Simulation summary

Crystal, System, Functional, Result
"wurtzite AlN with Sc on 25% of the cation sites, with the dopants filling adjacent basal planes in turn", "stress-free, Al36Sc12N48 cell, uniform polarization reversal through the layered hexagonal structure", LDA, "spontaneous polarisation along c, taken as half the switched charge 124.5 μC/cm²"
"wurtzite GaN with Sc on 33.3% of the cation sites, with the dopants filling whole columns along c", "stress-free, Ga32Sc16N48 cell, uniform polarization reversal through the layered hexagonal structure", r2SCAN+rVV10, "spontaneous polarisation along c, taken as half the switched charge 116.4 μC/cm²; mean anion displacement relative to the cations 1.182 angstrom; average dynamical charge per anion along the switching path -3.01 e"
wurtzite GaN with B on 8.33% of the cation sites, "(0001) film at -2% biaxial strain, one quasi-random Ga44B4N48 cell, uniform polarization reversal through the layered hexagonal structure", LDA, "spontaneous polarisation along c, taken as half the switched charge 149.4 μC/cm²"
wurtzite Al0.75Sc0.25N doped with 16.7% Y on the cation sites, "uniform switching path through layered-hexagonal, (0001) film, ε_biax = -3%, one quasirandom Al28Sc12Y8N48 cell", PBEsol, "spontaneous polarisation along c, taken as half the switched charge 117.7 μC/cm²"